DFT results

* RuCo2PtSi4 (R-3m): WC near-Fermi-level density of states (DOS, window half-width ≈ 0.2 eV) 0.475 states/eV per atom
* α-silicon nitride, under biaxial strain of -0.5% in the (0001) plane: GGA-PBE a 7.770 angstrom, c-axis lattice parameter 5.676 angstrom, ρ 3.140 g/cm3, avg. NN distance rNN 1.736 angstrom, shortest bond length from N to its first coordination sphere 1.731 angstrom, d_max from N to its first coordination shell 1.759 angstrom [experimental value: unstrained Si3N4 (α, P31c): a = 7.759, c = 5.613 Å, density = 3.2 g/cm³ (300 K)]
* Sr2HfTiO6 (Amm2): GGA-PBEsol mh* (harmonic average over directions) 1.377 mₑ
* ferroelectric lithium tantalate: GGA-PBE calculated energy gap 3.71 eV [experimental value: band gap = 4.6 eV]